Within vdW-DF-C09, NiCu4Ag2In2 in No. 12 (remark: doubtful: it includes the strain energy of another functional's geometry) is found to have a ΔHf of 0.05 eV per atom.

SrTeWO6 in No. 143 was studied in MS2 (remark: doubtful: it includes the strain energy of another functional's geometry), where its ΔHf equals -2.08 eV per atom.

Ti5TaRu6 in No. 65 was studied in DFT (PBEsol), where its ΔHf equals -0.69 eV per atom.

YbPd2Pt in No. 123 was studied in HSE06 hybrid DFT, where its ΔHf equals -0.65 eV per atom.

V6WRu in No. 123 was studied in r2SCAN meta-GGA, where its ΔHf equals -0.20 eV per atom.

YAgCuZn in F-43m was studied in r2SCAN meta-GGA, where its ΔHf equals -0.18 eV per atom.

Cu3Al3SiSe8 in No. 81 was studied in HSE06 hybrid DFT, where its ΔHf equals -0.75 eV per atom.

Within HSE06 hybrid DFT, ZnAgSb in P63mc (remark: doubtful: it includes the strain energy of another functional's geometry) is found to have a ΔHf of 0.09 eV per atom.